Q: What does DFT-r2SCAN give for AlMg2Rh3 (space group Cmmm, No. 65)?
A: The volume is 14.1 Å³/atom.